Calculated properties

Boltzmann equation in r²SCAN+U predicts that Cu$_{2}$Na$_{4}$O$_{3}$ in Cmcm (temperature: 300) has an isotropically averaged lattice contribution to the thermal conductivity at 300 K (DFT+U, r2SCAN functional) of 3.83 W/mK, a κ$_{lat}$ along the lowest-conductivity axis (T = 300 K, BTE, r²SCAN+U) of 3.63 W/mK, a ratio of maximum to minimum directional lattice thermal conductivity at 300 K from the Boltzmann transport equation with r2SCAN+U of 1.15, a mean relative phonon linewidth at 300 K (BTE, r2SCAN+U) of 3.15 % and a proportion of κ$_{lat}$ due to intermode phonon tunnelling at 300 K (Boltzmann transport, r²SCAN+U) of 10.45 %. r²SCAN+rVV10 predicts that Ge6W8Mo3As6Te5Se2S15 in P3 has an atomic volume of 21.7 Å³ per atom. DFT-r2SCAN predicts that InH$_{3}$ in R$\bar{3}$c has a total magnetic moment per atom of 0.00 Bohr magnetons per atom. DFT-PBEsol predicts that the (211) surface of Li2PtSi in P4/mmm has a specific surface energy of 0.35 J/m2. r²SCAN+rVV10 predicts that a (0 2 1)-oriented surface of YGe$_{3}$ in Cmcm has a specific surface energy of 1.05 J/m2. DFT-r2SCAN gives Ag6TeO12 in R-3 a density of 6.87 g/cc, an energy relative to the most stable decomposition products of 194 meV/atom and an atomisation energy per atom of 2.96 eV/atom. r²SCAN+rVV10 gives HgGe$_{3}$Si$_{4}$As$_{2}$ in P$\bar{3}$m1 a density of 4.88 g/cc, an energy relative to the most stable decomposition products of 59 meV/atom and an atomisation energy per atom of 3.82 eV/atom. DFT-r2SCAN predicts that D88 V$_{5}$Si$_{3}$ (remark: the magnetic order is undecided) has a total magnetic moment per atom of 0.24 Bohr magnetons per atom.